{"compound": "As2BaNi", "space_group": "Cmcm", "method": "r2SCAN meta-GGA", "density [g/cm³]": 6.64, "energy above competing phases [meV/atom]": 33, "cohesive energy [eV/atom]": 3.91, "states at Fermi level [per eV per atom]": 0.36}
{"compound": "K2LiO4V", "space_group": "Cmc21", "method": "G0W0@r2SCAN", "least direct gap by G0W0 from r2SCAN [eV]": 7.03, "excess of the least direct gap over the band gap by G0W0 from r2SCAN [eV]": 0.04}
{"compound": "BeGa2Te4", "space_group": "I-4", "method": "r2SCAN meta-GGA", "electronic permittivity by r2SCAN": 8.98}
{"compound": "As5Ca2S2Sc5", "space_group": "I4/mmm", "method": "r2SCAN meta-GGA", "shear modulus [GPa]": 55, "Young's modulus [GPa]": 135}
{"compound": "CaO2Y2", "space_group": "I4/mmm", "method": "r2SCAN+rVV10", "surface energy of the lowest termination of the easiest face [J/m²]": 0.65, "work function of the lowest termination of the easiest face [eV]": 3.25}
{"compound": "Eu4Hf13N21", "space_group": "C2/m", "method": "r2SCAN meta-GGA", "remark": "the magnetic order is undecided", "largest atomic moment [μB]": 6.21, "magnetisation [T]": 0.60, "size of the spin polarisation at Fermi level [%]": 96, "lead of parallel spins over the best other order [meV per magnetic atom]": 0.0}
{"compound": "Hf4GaC3", "space_group": "R-3m", "method": "r2SCAN meta-GGA", "net moment [μB/atom]": 0.00}
{"compound": "Hf2Sb", "space_group": "I4/mmm", "method": "DFT (PBEsol)", "volume [Å³/atom]": 21.4}
{"compound": "NbMo3B5", "space_group": "Cmcm", "method": "r2SCAN meta-GGA", "shear modulus [GPa]": 219, "Young's modulus [GPa]": 534}
{"compound": "Fe6Ta6Ti", "space_group": "R-3m", "method": "r2SCAN meta-GGA", "volume [Å³/atom]": 14.6}
{"compound": "Ca3PbS6Sr2", "space_group": "C2/m", "method": "r2SCAN+rVV10", "volume [Å³/atom]": 24.9}
{"compound": "Ga8Mg7S8Se12Sn", "space_group": "P3m1", "method": "HSE06+D3", "volume [Å³/atom]": 21.6}
{"compound": "Ba2Sc8ZrPd8Sb9S2", "space_group": "I-4m2", "method": "DFT (PBEsol)", "volume [Å³/atom]": 22.5}
{"compound": "Ba2O3Ru", "space_group": "Immm", "method": "HSE06 hybrid DFT", "calculated band gap [eV]": 1.64}
{"compound": "As2Ca6Cd2S5", "space_group": "R-3m", "system": "(0001) slab", "method": "r2SCAN meta-GGA", "surface energy [J/m2]": 0.57}
{"compound": "MgSO4 (magnesium sulphate)", "space_group": "R-3c", "method": "r2SCAN meta-GGA", "energy of formation [eV/atom]": -2.10, "measured": "MgSO4 (orthorhombic): formation enthalpy -2.2195 eV/atom (298 K)"}
{"compound": "KLuO12Pb5", "space_group": "C2/m", "method": "r2SCAN+rVV10", "net moment [μB/atom]": 0.00}
{"compound": "galenobismutite (Bi2PbS4)", "method": "r2SCAN+rVV10", "net moment [μB/atom]": 0.00}
{"compound": "O3ReTl", "space_group": "C2/c", "system": "(100) slab", "method": "r2SCAN meta-GGA", "work function [eV]": 3.21}
{"compound": "MgSe2TeZn2", "space_group": "Cmc21", "method": "r2SCAN+rVV10", "density [g/cm³]": 4.77, "energy above competing phases [meV/atom]": 52, "cohesive energy [eV/atom]": 3.06}
{"compound": "AlGaNiPt5", "space_group": "P4/mmm", "system": "(112) slab", "method": "r2SCAN meta-GGA", "remark": "on (112), O next to Al, H to Pt", "barrier to splitting adsorbed H2O in r2SCAN [eV]": 0.47, "transition-state energy for splitting H2O in r2SCAN [eV]": -0.15, "energy of H2O's fragments side by side in r2SCAN [eV]": -0.91}
{"compound": "Cu2SiSe3", "space_group": "Imm2", "method": "r2SCAN meta-GGA", "density [g/cm³]": 5.24, "energy above competing phases [meV/atom]": 27, "cohesive energy [eV/atom]": 3.69, "measured": "Cu2SiSe3 (β, monoclinic, Cc): density 5.237 g/cm³ (X-ray density)"}
{"compound": "half-Heusler MgPtSn", "method": "r2SCAN meta-GGA", "density [g/cm³]": 8.99, "energy above competing phases [meV/atom]": -34, "cohesive energy [eV/atom]": 4.28, "states at Fermi level [per eV per atom]": 0.41}
{"compound": "I7In2Na2RbTl2", "space_group": "I4/mmm", "method": "r2SCAN meta-GGA", "volume [Å³/atom]": 42.0}